Computed values

DFT-r2SCAN gives Zr5SiSb2 (I4/mcm) a 450 nm reflectance of 43 %, a 550 nm reflectance of 43 %, a 633 nm reflectance of 49 % and a 650 nm reflectance of 49 %. DFT-r2SCAN gives monoclinic Y4ScS7 (Cm, monoclinic) a 450 nm reflectance of 21 %, a 550 nm reflectance of 17 %, a 633 nm reflectance of 14 % and a 650 nm reflectance of 14 %. DFT-r2SCAN gives tetragonal Ni4Rh (I4/m, tetragonal) a 450 nm reflectance of 70 %, a 550 nm reflectance of 68 %, a 633 nm reflectance of 71 % and a 650 nm reflectance of 71 %. DFT-r2SCAN gives tetragonal TaZn2Ga4 (I4/mmm, tetragonal) a 450 nm reflectance of 49 %, a 550 nm reflectance of 46 %, a 633 nm reflectance of 39 % and a 650 nm reflectance of 42 %. DFT-r2SCAN predicts that orthorhombic CaPd2Zn3 (Cmcm, orthorhombic) has a 450 nm reflectance of 56 %, a 550 nm reflectance of 61 %, a 633 nm reflectance of 64 % and a 650 nm reflectance of 65 %. DFT-r2SCAN gives orthorhombic ZrCuAu2 (Pmmn, orthorhombic) a 450 nm reflectance of 46 %, a 550 nm reflectance of 53 %, a 633 nm reflectance of 55 % and a 650 nm reflectance of 55 %. DFT-r2SCAN predicts that Zr4Sn (Imma) has a 450 nm reflectance of 51 %, a 550 nm reflectance of 53 %, a 633 nm reflectance of 56 % and a 650 nm reflectance of 56 %. DFT-r2SCAN predicts that tetragonal ScZr2GaC (P4/mmm, tetragonal) has a 450 nm reflectance of 58 %, a 550 nm reflectance of 54 %, a 633 nm reflectance of 48 % and a 650 nm reflectance of 47 %. DFT-r2SCAN predicts that tetragonal Zr4AgZn3 (P4/mmm, tetragonal) has a 450 nm reflectance of 52 %, a 550 nm reflectance of 54 %, a 633 nm reflectance of 55 % and a 650 nm reflectance of 55 %. DFT-r2SCAN gives tetragonal MgRuIn4 (I4/mcm, tetragonal) a 450 nm reflectance of 52 %, a 550 nm reflectance of 53 %, a 633 nm reflectance of 50 % and a 650 nm reflectance of 52 %. DFT-r2SCAN gives orthorhombic YAu2Al5 (Immm, orthorhombic) a 450 nm reflectance of 65 %, a 550 nm reflectance of 63 %, a 633 nm reflectance of 61 % and a 650 nm reflectance of 62 %. DFT-r2SCAN predicts that CaAuAl4 (Cmcm) has a 450 nm reflectance of 64 %, a 550 nm reflectance of 62 %, a 633 nm reflectance of 61 % and a 650 nm reflectance of 61 %.